Calculated properties

KRbSnCl6 [P3m1]; SOGGA (remark: doubtful); hole mass (harmonic mean over directions): 1.615 m_e
CdMg4Se4Te [Imm2]; DFT (PBEsol) (remark: doubtful); hole mass (harmonic mean over directions): 0.601 m_e
BaAlInO4 [P63]; r2SCAN+D3(BJ) (remark: doubtful); hole mass (harmonic mean over directions): 2.763 m_e
MgHgZn2Se4 [P3m1]; AM05; hole mass (harmonic mean over directions): 0.200 m_e
ScGaAlN3 [P63mc]; DFT (PBEsol); hole mass (harmonic mean over directions): 0.787 m_e; shear modulus (Hill average): 73.55 GPa; Young's modulus (Hill average): 193.2 GPa; elastic constant C11: 290.4 GPa; elastic constant C12: 117.5 GPa
RbBrF2 [P63/mmc]; DFT (LDA); hole mass (harmonic mean over directions): 2.158 m_e; elastic constant C11: 29.01 GPa; elastic constant C12: 19.30 GPa; elastic constant C13: 19.59 GPa; elastic constant C33: 25.75 GPa
NaCuHgSnS4 [I-4]; DFT (r2SCAN); hole mass (harmonic mean over directions): 0.428 m_e
CaSnO2S [P4mm]; DFT (PBEsol) (remark: doubtful); hole mass (harmonic mean over directions): 1.149 m_e
Al5P4Sb [Imm2]; SG4 (remark: doubtful: the gap is so narrow that the bands may be inverted); hole mass (harmonic mean over directions): 0.326 m_e
CsNaLi4AsP [Pmm2]; DFT (r2SCAN) (remark: doubtful); hole mass (harmonic mean over directions): 0.495 m_e
KInSi [P-6m2]; GAM; hole mass (harmonic mean over directions): 0.482 m_e; shear modulus (Hill average): 17.10 GPa; Young's modulus (Hill average): 42.05 GPa; elastic constant C11: 90.08 GPa; elastic constant C12: 26.95 GPa
LuHOSe [P21/m]; DFT (LDA) (remark: doubtful); hole mass (harmonic mean over directions): 0.726 m_e